Simulation summary

cubic BAs (F-43m), Ca_{i}, in the lowest form on its migration path by DFT-r2SCAN (remark: not checked against measurements) → charge-state +2 relaxation volume, Fermi level pinned to the valence band edge 29.7 Å³, ΔV_rel (q = +2, EF = EC) 27.4 Å³
β-Ga2O3, N_{O}–v_{O} complex, on the O site with 3 Ga neighbours at a mean 1.91 Å and the O site with 4 Ga neighbours at a mean 2.01 Å, net spin 1 μB at charge 0 and 0 μB at charge -1, in a metastable form at charge -1 by DD-r2SCAN (remark: one charge is never the lowest (negative U)) → mass-weighted lattice relaxation ΔQ between the 0 and -1 charge states 3.57 amu^½ Å, maximum displacement of any atom between the q = 0 and q = -1 geometries 0.33 Å
GaN, Be_{Ga}–P_{N} complex, charge 0, spin 1/2, about Cs symmetry, nucleus: Ga with 4 N at 1.94 to 1.95 Å, 4.77 Å from the atom with the most spin, mean of 2 alike by DFT-HSE06 → nuclear quadrupole coupling constant (NQCC) of gallium-69 3.22 MHz, electric field gradient asymmetry parameter 0.69, ∫(ρ↑ − ρ↓) dV over the atom's Voronoi cell 0.007 electrons, atomic s spin population ρs (PAW sphere) 0.001 electrons, integrated p spin density inside the atomic PAW sphere 0.006 electrons, integrated d spin density inside the atomic PAW sphere 0.003 electrons
bare β-Si3N4(10-10), C atom (bonded to 3 H and O) of intact adsorbed MeOH, coverage 0.76 per nm² by r2SCAN ΔSCF on r2SCAN+rVV10 geometries (remark: not checked against measurements; less sure, as electrons probably drifted into a level that the hole pulls down) → C 1s BE shift referenced to C with 3 H and one O as bonded neighbours in methanol vapour 1.44 eV, final-state (screening) part of the C 1s shift (relative to C bonded to 3 H and O in gaseous MeOH) -1.37 eV
clean α-Al2O3(1-102), C atom (in C2H5S; bonded to 2 H, C and S) of reacted EtSH (split into C2H5S (on Al) and H (on O)), coverage 0.82 per nm² by r2SCAN ΔSCF on r2SCAN+rVV10 geometries (remark: not checked against measurements; other products may be lower) → C 1s CLS relative to C bonded to 2 H, C and S in gas-phase ethanethiol -1.24 eV, initial-state part of the C 1s shift (relative to C bonded to 2 H, C and S in gaseous EtSH) -0.09 eV, final-state (screening) part of the C 1s shift (relative to C bonded to 2 H, C and S in gaseous EtSH) -1.15 eV
Al (Fm-3m), Bi on Al's site by DFT-r2SCAN (remark: not checked against measurements) → dissolution energy of Bi, referenced to bulk Bi 2.17 eV
3C-SiC, Au_{Si}, 3C polytype, charge 0, spin 3/2, about Td symmetry, nucleus: C with 4 Si at 1.88 to 1.89 Å, 4.78 Å from the atom with the most spin, mean of 12 alike by DD-PBE0 on HSE06 geometries → A_iso(¹³C) 5.21 MHz, dipolar ¹³C hyperfine coupling constant T (A∥ = a_iso + 2T) 1.34 MHz, ∫(ρ↑ − ρ↓) dV over the atom's Voronoi cell 0.035 electrons
zinc blende Si0.5Ge0.5, Sn_{Ge}–v_{Si} complex, an ordered alloy, charge -1, spin 1/2, about Cs symmetry, nucleus: Sn with 3 Si at 2.73 Å and 3 Ge at 2.94 to 3.02 Å, part of the defect, 3.02 Å from the atom with the most spin by r2SCAN on HSE06 geometries (remark: sensitive to the k-mesh) → ∫(ρ↑ − ρ↓) dV over the atom's Voronoi cell -0.009 electrons
one adsorbed Ga atom on an Au(111) substrate by transition-state theory on RPBE with r2SCAN+rVV10's prefactor (remark: the same calculation in r2SCAN+rVV10 missed its lab check on barriers; the prefactor is assumed, and may be tenfold off) → adatom-surface atom exchange rate per path at 25 °C 2.2e+08 s⁻¹, adatom-surface atom exchange rate per path at 100 °C 1.3e+09 s⁻¹, adatom-surface atom exchange rate per path at 250 °C 1e+10 s⁻¹, adatom-surface atom exchange rate per path at 400 °C 3.2e+10 s⁻¹
ferroelectric LiTaO3 (R3c), Au_{Ta} by DFT-r2SCAN → minimum Au–O interatomic distance in charge state -4 2.01 Å, distance of the Au atom from the lattice site, charge -4 1.00 Å
bare (111)-oriented rhodium surface, ordered monolayer of the alcohol C4H10O (R-OH → RO* + ½ H2, R = butyl), 5.36 molecules per nm², 1 per cell by BEEF-vdW on rev-vdW-DF2 geometries (remark: this kind of calculation missed its lab check; such changes were mostly too negative) → work function change upon coating -1.44 eV
amorphous In-Ga mixed oxide with a molar In-to-Ga ratio of 1:5, O atom (of a hydroxyl; neighbours Ga at 1.87 Å (which has 5 O), In at 2.19 Å (6 O); H at 1.040 Å; 1.04 Å from the defect) at interstitial H (charge +1; as a hydroxyl; nearest metals Ga at 2.3 Å, Ga at 2.5 Å, In at 2.5 Å, Ga at 2.6 Å and Ga at 3.0 Å) by LAK with a full core hole on r2SCAN geometries (remark: such values missed their lab check; a learned potential made the glass) → shift in the O K-edge absorption threshold with respect to the same atom without the defect 0.61 eV, shift of the intensity-weighted mean energy of the O K-edge absorption vs. the same atom with the defect absent 1.18 eV